Computed values

[DFT (PBEsol)] La4RuMn3 (Pmm2, #25): density of states within about 0.2 eV of the Fermi level = 1.128 states/eV per atom, spin polarisation near the Fermi level = -8.98 %, largest spin moment on one atom = 2.926 μB
[r2SCAN+rVV10] CuPdNi2Al2 (Amm2): density of states within about 0.2 eV of the Fermi level = 0.442 states/eV per atom